Q: What does MACE-MPA-0 (machine-learned potential) give for Ga2Al2P3As (space group Cm, No. 8)?
A: The mean atomic volume is 22 Å3/atom.

Q: What does r2SCAN meta-GGA give for KAgHN (space group R3m, No. 160) (remark: doubtful: it includes the strain energy of another functional's geometry)?
A: The ΔE_mix vs. R3m K2HN and R3m Ag2HN is -98.33 meV/atom.